Calculated properties

Crystal	Symmetry	Case	Functional	Remark	Result
interstitial O in the Ru(101̄0) subsurface	-	O coverage 14.4 atoms/nm² (10 per cell), most weakly bound atom at its most stable subsurface site within 2.15 Å of the surface, the rest staying adsorbed	RPBE on rescaled rev-vdW-DF2 geometries	the same calculation in rev-vdW-DF2 missed its lab check on pure metals; reference state: metastable, as a structure with a displaced host atom lies lower	E − E(O on surface) 0.03 eV
reaction Ni(CH3CH(CH2)CH3)Cl* + H* → NiCl* + CH3CH(CH3)CH3* on Al-terminated NiAl(100)	-	-	optB88-vdW//rev-vdW-DF2	this method puts whole depositions too far uphill	reaction energy for separately adsorbed reactants and products 0.36 eV
monoclinic HfO₂	P2₁/c	copper-tin pair (Cuᵢ–Sn_Hf), charge 0, spin 1/2, about C1 symmetry, nucleus: Cu with 3 O at 1.97 to 2.03 Å, 1 Sn at 2.45 Å and 2 Hf at 2.75 Å, part of the defect, 2.45 Å from the atom with the most spin	HSE06	this charge is never the stable one	spin density integrated over the atom's Voronoi cell 0.091 electrons; s-orbital spin population in the atom's PAW sphere 0.010 electrons; local p-channel spin population (PAW-sphere projection) 0.006 electrons; integrated d spin density inside the atomic PAW sphere 0.049 electrons
gaseous GeH3(SMe)	-	name: (methanethiolato)germane	G0W0@ωB97X-D3(BJ)//ωB97X-D3(BJ)	-	IE of occupied level 1, numbered from the top with degenerate levels merged 9.2 eV; IE of occupied level 2, numbered from the top with degenerate levels merged 10.9 eV; IE of occupied level 3, numbered from the top with degenerate levels merged 12.2 eV; IE of occupied level 4, numbered from the top with degenerate levels merged 12.6 eV; IE of occupied level 5, numbered from the top with degenerate levels merged 13.3 eV; IE of occupied level 6, numbered from the top with degenerate levels merged 15.2 eV